Simulation summary

We ran r²SCAN on ordered In<sub>0.75</sub>Al<sub>0.25</sub>P in P-43m, #215 (biaxially strained by +1.2% in the (001) plane) and found that its density ρ is 4.184 g/cm³, its ⟨d<sub>NN</sub>⟩ is 2.462 Å, its shortest P–X distance (X in the first shell) is 2.404 Å, its longest P–neighbour distance in the first coordination sphere is 2.560 Å and its lattice strain perpendicular to the (001) planes is -1.295 %.
When CuBiCl<sub>4</sub> in R-3m, #166 is calculated with r²SCAN, the density ρ is 4.776 g/cm³, the ⟨d<sub>NN</sub>⟩ is 2.422 Å, the lattice parameter a is 5.197 Å, the lattice parameter c is 18.48 Å and the mean first-shell distance ⟨R⟩ for the Cl site is 3.144 Å.
We ran PBEsol on Ni2PdCuSn4 in P2/m and found that its density ρ is 8.851 g/cm³, its ⟨d<sub>NN</sub>⟩ is 2.581 Å, its lattice parameter a is 5.140 Å, its lattice parameter b is 4.018 Å, its lattice parameter c is 6.924 Å and its angle between the a and c axes of the conventional cell is 90.12 deg.
When Cs<sub>2</sub>HgS in Fm-3m, #225 is calculated with PBEsol, the density ρ is 5.837 g/cm³, the ⟨d<sub>NN</sub>⟩ is 3.584 Å, the lattice parameter a is 8.278 Å and the average distance from the S site to its 8 nearest neighbors is 3.584 Å.